According to r²SCAN, the (111) surface of La2Sn2O7 (Fd-3m) has a specific surface energy of 1.35 J m-2.